Calculations on CuO8Pt3 in R-3m (at 600 K) with r2SCAN+rVV10 (remark: metallic, and in good metals electrons carry most of the heat; the lattice part leaves out scattering by electrons, so may be too high) yield a lattice thermal conductivity within one 100 nm grain (a) of 17 W/(m K), a lattice thermal conductivity within one 100 nm grain (b) of 17 W/(m K) and a lattice thermal conductivity within one 100 nm grain (c) of 1.3 W/(m K).

With r2SCAN+U, we obtain for BBiCo2O10P2 in P21/m (at 300 K) a lattice thermal conductivity within one 100 nm grain (a) of 2.2 W/(m K), a lattice thermal conductivity within one 100 nm grain (b) of 2.5 W/(m K) and a lattice thermal conductivity within one 100 nm grain (c) of 2.5 W/(m K).